{"formula": "GeZrO₃", "sg": "Pm3̄m, #221", "xc": "vdW-DF-cx", "shear modulus (Hill average) [GPa]": 69.84, "Young's modulus (Hill average) [GPa]": 184.1, "elastic constant C11 [GPa]": 337.7, "elastic constant C12 [GPa]": 83.81, "elastic constant C44 [GPa]": 45.74}
{"formula": "ZnGa2S2Se2", "sg": "C2", "xc": "SevenNet-l3i5 (machine-learned potential)", "shear modulus (Hill average) [GPa]": 22.24, "Young's modulus (Hill average) [GPa]": 56.28, "Poisson's ratio (Hill average)": 0.266, "longitudinal speed of sound in a polycrystal [km/s]": 4.009, "transverse speed of sound in a polycrystal [km/s]": 2.265, "elastic Debye temperature [K]": 262.4}